Simulation summary

Crystal; Space group; Functional; Average volume per atom [Å^3/atom]
PtWSe4; P312; rev-vdW-DF2; 21.2
copper chromium sulfide (CuCr3S5); #33; r²SCAN; 16.9
Li2NiMn2AlO8; C2/m; r2SCAN+U; 9.4
tin molybdenum oxide (Sn2MoO7); #72; r2SCAN+rVV10; 14.4